Simulation summary

Hf2PtNiSi2 (space group No. 160) by HSE06 (remark: doubtful: it includes the strain energy of another functional's geometry) => E_form -1.02 eV/atom
B3N2P (space group No. 119) by r2SCAN+D3(BJ)-ATM => E_form -0.58 eV/atom
Ga6AlN7 (space group No. 160) by optB86b-vdW (remark: doubtful: it includes the strain energy of another functional's geometry) => E_form -0.76 eV/atom
ditungsten boride (space group No. 140) by PBEsol => E_form -0.31 eV/atom [expt.: formation enthalpy -65.3 kJ/mol (tetragonal C16 CuAl2-type, 298 K)]
Ca8AuBi5 (space group No. 82) by HSE06 => E_form -0.96 eV/atom
Sr2SbSnP (space group P21/m) by r²SCAN => E_form -0.94 eV/atom
Hf3Zr3CoIn2 (space group No. 189) by mBEEF => E_form -0.26 eV/atom
Pd6Ge2Sb (space group No. 189) by PBEsol => E_form -0.51 eV/atom
La2Hf2O5Se2 (space group I4/mmm) by r2SCAN+rVV10 => E_form -3.40 eV/atom
TaMo (space group No. 99) by SG4 (remark: doubtful: it includes the strain energy of another functional's geometry) => E_form -0.15 eV/atom
K2IrCl2Br4 (space group No. 12) by HSE06 (remark: doubtful: it includes the strain energy of another functional's geometry) => E_form -1.17 eV/atom
Sr3LiAu2Sn3 (space group No. 155) by PBEsol => E_form -0.68 eV/atom
TiNbSi4 (space group No. 22) by PBEsol => E_form -0.67 eV/atom
Si8SeS3 (space group Cm) by BEEF-vdW => E_form -0.24 eV/atom
Hf3Zr4Sc5Co2Bi4 (space group No. 38) by HSE06 => E_form -0.36 eV/atom
zinc-blende aluminum arsenide by PBEsol => E_form -0.43 eV/atom [expt.: formation enthalpy -116.3 kJ/mol (298.15 K)]
Cs4BaSrCd2As4 (space group No. 121) by PET-OMAD-S+D3(BJ) (machine-learned potential) => E_form -0.63 eV/atom
ordered ZrIn0.5Al0.5 (space group No. 119) by r2SCAN+D3(BJ)-ATM => E_form -0.40 eV/atom
Bi4Te4SO (space group No. 10) by SevenNet-l3i5+D3(BJ) (machine-learned potential) => E_form -0.39 eV/atom
Pb6HfO8 (space group No. 225) by WC (remark: doubtful: it includes the strain energy of another functional's geometry) => E_form -1.51 eV/atom
CsNaCd2Sb2 (space group No. 164) by LDA (remark: doubtful: it includes the strain energy of another functional's geometry) => E_form -0.39 eV/atom
ordered Ta0.375Nb0.625 (space group No. 229) by PET-OMat-S (machine-learned potential) => E_form 0.00 eV/atom
CaRuO3 (space group Pnma) by r²SCAN => E_form -2.08 eV/atom
SrMgAl3Si (space group No. 156) by HSE06 (remark: doubtful: it includes the strain energy of another functional's geometry) => E_form -0.17 eV/atom